Mo(CH₂CHCH₂)₃* dissociation into Mo(CH₂CHCH₂)₂* and CH₂CHCH₂* on Mo(110); RPBE//rev-vdW-DF2; activation barrier from the adsorbed reactant 0.09 eV
the reaction NH* → H* + N* on Al-terminated RuAl(100); optB88-vdW//rev-vdW-DF2 (remark: the same calculation in rev-vdW-DF2 missed its lab check); activation barrier from the adsorbed reactant 1.64 eV
the reaction (Cp)* → CHCHCHCHCH* on Si-terminated CoSi2(111); optB88-vdW//rev-vdW-DF2 (remark: the same calculation in rev-vdW-DF2 missed its lab check); activation barrier from the adsorbed reactant 0.93 eV
H loss from cyclo[C(CHCH₂)CHCHCHCH]* to the surface, giving cyclo[C(CHCH)CHCHCHCH]* + H*, on Ir(211); RPBE//rev-vdW-DF2; activation barrier from the adsorbed reactant 0.87 eV
*SiCl₂I₂ → *SiClI₂ + *Cl on t-WSi₂(112) (tetragonal phase, Si-terminated); r2SCAN+rVV10//rev-vdW-DF2 (remark: the same calculation in rev-vdW-DF2 missed its lab check; an adsorbate has partly split; further bonds break past the saddle); activation barrier from the adsorbed reactant 0.98 eV
reaction Al(dmap)* → Al* + dmap* on Ni(111), dmap: 1-dimethylamino-2-propoxide; optB88-vdW//rev-vdW-DF2 (remark: the same calculation in rev-vdW-DF2 missed its lab check; DFT didn't follow the whole path); activation barrier from the adsorbed reactant 1.76 eV
reaction cyclo[C(CH3)(SiCl2)CHCHCHCH]* → (MeCp)* + SiCl2* on Si-terminated ZrSi2(021) (axes c < a < b); r2SCAN+rVV10//rev-vdW-DF2 (remark: the same calculation in rev-vdW-DF2 missed its lab check); activation barrier from the adsorbed reactant 0.96 eV
Ir(CO)₂ dissociation into Ir(CO) and CO on the Si-terminated (011) surface of IrSi (lattice axes b < a < c); RPBE//rev-vdW-DF2 (remark: the barrier may be too low, as DFT didn't follow the whole path); activation barrier from the adsorbed reactant 1.20 eV